Computed values

C3Hf2NZr2 (R-3m) was studied in SCAN+rVV10, where its mean atomic volume equals 12.4 Å^3/atom.
C20H10N2 (P-1) (at 3 GPa) was studied in non-SCC DFTB+LJ (tight binding), where its calculated Eg (direct) equals 1.474 eV.
Within LDA, NTi (P-6m2) (on the lattice of MoN) is found to have an average DOS within approximately ±0.2 eV of the Fermi level of 1.037 states/eV per atom, an average Fermi velocity of 2.311 10⁵ m/s and a highest spin moment of any atom of 0.000 μB.
GaNbO4 (C2/m) (+4.5% biaxial strain in the (001) plane, other dimensions held) was studied in r²SCAN (remark: doubtful), where its hole effective mass (harmonic mean over directions) equals 3.956 mₑ.
Pt7Zr (I4/mmm) was studied in EAM (force field), where its minimum optical phonon frequency ω_min at the Γ point (imaginary modes negative) equals 53.28 cm⁻¹.
MoSiZr (I4/mmm) was studied in PET-OMat-S (machine-learned potential), where its mean atomic volume equals 17.2 Å^3/atom.
Within r²SCAN, rhombohedral double perovskite Ba2BiO6Sb is found to have an E_f of -2.29 eV per atom.
O6PbSnTi2 (Amm2) (-1.5% uniaxial strain along [100]) was studied in r²SCAN, where its mean atomic volume equals 13.4 Å^3/atom.
Ag2Cu2S4Ti (I-42m) was studied in GGA-PBEsol (remark: without LO-TO splitting), where its ω_max(Γ) equals 430 cm⁻¹.
Ge3PdRu5 (Amm2) (on the lattice of PdPt5Ge3) was studied in LDA, where its net magnetic moment μ equals 0.00 μB per atom.
Al2GaInS2Se2 (P1) was studied in r²SCAN+D3(BJ), where its hole effective mass (harmonic mean over directions) equals 0.421 mₑ and its energy difference ΔE with respect to the Cm arrangement having 0% dissimilar-atom pairs equals -6.175 meV per atom.
Within SevenNet-l3i5 (machine-learned potential), Au2InNi (I4/mmm) is found to have a VRH shear modulus G of 16.50 GPa, a VRH-averaged elastic modulus E of 47.56 GPa, an elastic constant C11 of 150.4 GPa, an elastic constant C12 of 126.4 GPa, an elastic constant C13 of 124.2 GPa and an elastic constant C33 of 162.6 GPa.
CS2 (Pnma) was studied in r²SCAN+D3(BJ), where its hole effective mass (harmonic mean over directions) equals 1.605 mₑ.
Within GGA-PBEsol, CdCsLaTe3 (Cmcm) (-0.75% uniaxial strain along [100]) is found to have an E(ε) − E(0) of 0.285 meV per atom and a uniaxial stress (tension positive) of -0.285 GPa.
Au3HfNaTe4 (P-43m) (+3.6% biaxial strain in the (001) plane) was studied in GGA-PBEsol, where its mean atomic volume equals 31.0 Å^3/atom.
Au3InNi (I4mm) (-2% biaxial strain in the (100) plane) was studied in GGA-PBEsol, where its average DOS within approximately ±0.2 eV of the Fermi level equals 0.514 states/eV per atom, its E(ε) − E(0) equals -0.281 meV per atom and its avg. in-plane stress (+ = tension) equals 0.028 GPa.
Within GGA-PBEsol, Ce2Pt4ZnSn3 (P-4m2) (-0.75% biaxial strain in the (110) plane) is found to have a lattice parameter a of 4.428 Å, a c-axis length of 10.66 Å, a calculated density of 11.78 g/cc, an average nearest-neighbor distance ⟨dNN⟩ of 2.733 Å, a shortest Sn–X distance (X in the first shell) of 2.548 Å and a maximum first-shell bond length around tin of 2.630 Å.
NbW8 (I4/mmm) (+3% biaxial strain in the (001) plane) was studied in GGA-PBEsol, where its mean atomic volume equals 16.5 Å^3/atom.
C2H4N2Se2 (P21/c) was studied in r²SCAN+D3(BJ), where its mean atomic volume equals 13.5 Å^3/atom.
Within evGW0@r²SCAN, PbHgSe2 (I-42d) (on the lattice of CdHgSe2) is found to have a calculated Eg (direct) of 1.633 eV.
N2NbZr (P-6m2) (on the lattice of HfZrN2) was studied in HSE06, where its average DOS within approximately ±0.2 eV of the Fermi level equals 0.417 states/eV per atom.
TiVS2 (P-31m) was studied in r²SCAN, where its lattice parameter a equals 5.606 Å, its c-axis length equals 6.212 Å, its calculated density equals 4.800 g/cc and its average nearest-neighbor distance ⟨dNN⟩ equals 2.425 Å.
CoGeV (P4/nmm) was studied in WC, where its calculated energy gap equals 0.00 eV.
BeCd5Te6 (P3m1) (+2.4% biaxial strain in the (11-20) plane) was studied in r²SCAN, where its hole effective mass (harmonic mean over directions) equals 0.282 mₑ, its E(ε) − E(0) equals 7.468 meV per atom and its avg. in-plane stress (+ = tension) equals 1.569 GPa.
In experiments on unstrained TiO2 (brookite, Pbca), the band gap is 3.2 eV. brookite TiO2 (Pbca) (+0.75% uniaxial strain along [100]) was studied in vdW-DF-cx, where its calculated energy gap equals 2.22 eV.
Ba2Pd2TeSeO12 (C2) (on the lattice of Ca2Pd2TeSeO12) was studied in GGA-PBEsol, where its electron band mass equals 1.44 mₑ.
Cd2Cl6Mg (C2/m) was studied in vdW-DF2 (remark: doubtful: it includes the strain energy of another functional's geometry), where its E_f equals -1.64 eV per atom.
Within LDA, CuO (Cmce) (started as Cmce) is found to have a calculated energy gap of 0.00 eV.
C26H17I2NO4 (P-1) was studied in SevenNet-l3i5+D3(BJ) (machine-learned potential), where its bulk modulus equals 9 GPa.
CdHg4MgS2Se4 (P1) was studied in r²SCAN, where its calculated energy gap equals 0.33 eV.
Ag4MgTi (Cmmm) (+1.5% uniaxial strain along [100]) was studied in r²SCAN, where its average DOS within approximately ±0.2 eV of the Fermi level equals 0.456 states/eV per atom, its E(ε) − E(0) equals 1.996 meV per atom and its uniaxial stress (tension positive) equals 2.319 GPa.
O5Os4 (Cmcm) was studied in rev-vdW-DF2 (remark: doubtful: it includes the strain energy of another functional's geometry), where its E_f equals -0.23 eV per atom.